amorphous oxide of Ga and Zn in the atomic ratio 2:1, Ga atom (neighbours O at 1.94, 1.95, 1.99 and 2.06 Å; H at 1.61 Å; nearest metal Ga at 2.77 Å; 1.61 Å from the defect) at interstitial H (charge -1; as H on metal; nearest metals Ga at 1.6 Å, Zn at 2.1 Å, Ga at 2.3 Å, Ga at 2.9 Å and Ga at 3.1 Å)
functional: LAK on r2SCAN geometries
remark: such values missed their lab check; a learned potential made the glass; usually not the lowest form at this charge; includes a lasting rearrangement of the glass
NQCC C_Q for Ga-71: 36.3 MHz
asymmetry parameter of the nuclear quadrupole interaction: 0.66